DFT results

Cs$_{3}$RbO$_{2}$ [No. 6] by HSE06 → computed bandgap 1.99 eV